Computed values

BBeLiO3 in P-1 / r²SCAN / vibrational free energy (50 K): 112 meV/atom / vibrational free energy (100 K): 112 meV/atom / vibrational free energy (200 K): 108 meV/atom / vibrational free energy (298 K): 100 meV/atom / vibrational free energy (600 K): 47 meV/atom / vibrational free energy (1000 K): -73 meV/atom
Mg3RuO6 in R-3 / r²SCAN / vibrational free energy (50 K): 69 meV/atom / vibrational free energy (100 K): 68 meV/atom / vibrational free energy (200 K): 61 meV/atom / vibrational free energy (298 K): 47 meV/atom / vibrational free energy (600 K): -32 meV/atom / vibrational free energy (1000 K): -192 meV/atom
OsPS in P2_1/c / r²SCAN / vibrational free energy (50 K): 57 meV/atom / vibrational free energy (100 K): 56 meV/atom / vibrational free energy (200 K): 47 meV/atom / vibrational free energy (298 K): 30 meV/atom / vibrational free energy (600 K): -59 meV/atom / vibrational free energy (1000 K): -235 meV/atom
BaBeFO4P in Cc / r²SCAN / vibrational free energy (50 K): 89 meV/atom / vibrational free energy (100 K): 87 meV/atom / vibrational free energy (200 K): 77 meV/atom / vibrational free energy (298 K): 62 meV/atom / vibrational free energy (600 K): -18 meV/atom / vibrational free energy (1000 K): -175 meV/atom
Mg2O7Te2 in Cm / r²SCAN / vibrational free energy (50 K): 71 meV/atom / vibrational free energy (100 K): 69 meV/atom / vibrational free energy (200 K): 60 meV/atom / vibrational free energy (298 K): 43 meV/atom / vibrational free energy (600 K): -42 meV/atom / vibrational free energy (1000 K): -209 meV/atom
K2Te in Fm-3m / r2SCAN+rVV10 / vibrational free energy (50 K): 16 meV/atom / vibrational free energy (100 K): 7 meV/atom / vibrational free energy (200 K): -24 meV/atom / vibrational free energy (298 K): -68 meV/atom / vibrational free energy (600 K): -246 meV/atom / vibrational free energy (1000 K): -542 meV/atom
BaPr2CuO5 in P4/mbm / r²SCAN / vibrational free energy (50 K): 49 meV/atom / vibrational free energy (100 K): 46 meV/atom / vibrational free energy (200 K): 33 meV/atom / vibrational free energy (298 K): 11 meV/atom / vibrational free energy (600 K): -97 meV/atom / vibrational free energy (1000 K): -297 meV/atom
cubic palladium diselenide / r²SCAN / vibrational free energy (50 K): 24 meV/atom / vibrational free energy (100 K): 18 meV/atom / vibrational free energy (200 K): -5 meV/atom / vibrational free energy (298 K): -40 meV/atom / vibrational free energy (600 K): -192 meV/atom / vibrational free energy (1000 K): -453 meV/atom
BaCrS2 in P4/nmm / r²SCAN / vibrational free energy (50 K): 31 meV/atom / vibrational free energy (100 K): 27 meV/atom / vibrational free energy (200 K): 7 meV/atom / vibrational free energy (298 K): -24 meV/atom / vibrational free energy (600 K): -161 meV/atom / vibrational free energy (1000 K): -402 meV/atom
zinc tantalate in Imm2 / r²SCAN / vibrational free energy (50 K): 66 meV/atom / vibrational free energy (100 K): 64 meV/atom / vibrational free energy (200 K): 54 meV/atom / vibrational free energy (298 K): 37 meV/atom / vibrational free energy (600 K): -52 meV/atom / vibrational free energy (1000 K): -225 meV/atom
Ag3F6Zn in P2_1/c / r²SCAN / vibrational free energy (50 K): 34 meV/atom / vibrational free energy (100 K): 30 meV/atom / vibrational free energy (200 K): 10 meV/atom / vibrational free energy (298 K): -20 meV/atom / vibrational free energy (600 K): -155 meV/atom / vibrational free energy (1000 K): -392 meV/atom
magnesium metaborate in Pbcn / r²SCAN / vibrational free energy (50 K): 114 meV/atom / vibrational free energy (100 K): 113 meV/atom / vibrational free energy (200 K): 108 meV/atom / vibrational free energy (298 K): 97 meV/atom / vibrational free energy (600 K): 36 meV/atom / vibrational free energy (1000 K): -92 meV/atom